When S on the Br site in orthorhombic KSrBrI2 (Cmcm) (25% S substitution) is calculated with PBEsol, the net magnetic moment of the simulation cell (spin only) is 1 Bohr magnetons and the largest atomic spin magnetic moment is 0.680 Bohr magnetons.
We ran PBEsol on Cd substituting for Tl in K2TlInO4 (P2/m) (1 in 6) and found that its net magnetic moment of the simulation cell (spin only) is 1 Bohr magnetons and its largest atomic spin magnetic moment is 0.154 Bohr magnetons.
When P on the Bi site in tetragonal InBi (P4/nmm) (1 out of 16) is calculated with HSE06, the mean density of states in a window of roughly ±0.4 eV centred on EF is 0.252 states/eV per atom.
We ran r2SCAN-L on Ti on the Pt site in trigonal Pt2Al3 (P-3m1) (1 out of 18) and found that its mean density of states in a window of roughly ±0.4 eV centred on EF is 0.286 states/eV per atom.
We ran r2SCAN+SOC on rhombohedral ScHfP2 (10-10) (R-3m) (film thickness 4.2 Å) and found that its computed band gap is 0.00 eV.
We ran PBEsol on Pb on the In site (12-fold site) in tetragonal CaZnIn5 (P4/mmm) (1 out of 20) and found that its mean density of states in a window of roughly ±0.4 eV centred on EF is 0.405 states/eV per atom.
We ran DD-r2SCANH on Zn on the Cu site in orthorhombic YCuO3 (Pbcm) (1 out of 8) and found that its computed largest spacing between adjacent energy levels near the Fermi level is 1.715 eV, its computed HOMO-LUMO gap is 1.715 eV, its net magnetic moment of the simulation cell (spin only) is 1 Bohr magnetons and its largest atomic spin magnetic moment is 0.245 Bohr magnetons.
When the neutral Te vacancy (site 2 of 7) in trigonal Zn8SeTe7 (P3m1) (calculated in a cell of 48 atoms) is calculated with HSE06, the computed largest spacing between adjacent energy levels near the Fermi level is 1.606 eV and the computed HOMO-LUMO gap is 1.606 eV.
When Ca5S4Se (C2/m) is calculated with HSE06, the computed band gap is 3.26 eV.
We ran PBEsol on RuNiGeSi (P21) and found that its volume is 12.6 A^3/atom.
Experiment gives Fe0.5Ni0.5 (alloy, Fm-3m) an ordered moment of 2.6 μB (for Fe, neutron diffraction and magnetometry). We ran r²SCAN on L10 FeNi (P4/mmm) and found that its mean density of states in a window of roughly ±0.4 eV centred on EF is 0.621 states/eV per atom, its near-EF spin polarization is -58.85 %, its G_VRH is 80.84 GPa, its E_Hill is 212.9 GPa, its largest atomic spin magnetic moment is 2.923 Bohr magnetons and its Poisson's ratio (Hill) is 0.317.
We ran PBEsol on Fe on the Cr site (site 2 of 2) in monoclinic RbCrCl3 (C2/c) (1 out of 8) (remark: not the ground state) and found that its substitutional energy is 0.50 eV.